Calculated properties

1. YAcCu2Ge2 in P-3m1: r²SCAN cell volume per atom 21.4 A^3/atom
2. dysprosium nickel gallium selenide (Dy₃NiGaSe₇) in P6₃, No. 173: r²SCAN cell volume per atom 23.2 A^3/atom
3. La₃In₇ intermetallic in Cmmm, No. 65: r²SCAN cell volume per atom 27.7 A^3/atom
4. barium yttrium plutonium oxide (Ba₄YPu₃O₁₂) in P-1, No. 2: r2SCAN+U cell volume per atom 16.7 A^3/atom
5. rubidium calcium scandium chloride (RbCaScCl₆) in P-31c, No. 163: r2SCAN+rVV10 cell volume per atom 31.0 A^3/atom
6. thallium cerium yttrium telluride (Tl₃CeY₂Te₆) in C2/m, No. 12: r2SCAN+rVV10 cell volume per atom 35.0 A^3/atom
7. AgCuOTe in P4/nmm, No. 129: r²SCAN cell volume per atom 19.5 A^3/atom
8. strontium palladium silicide (Sr₃Pd₇Si₂) in R-3m, No. 166: r²SCAN cell volume per atom 19.3 A^3/atom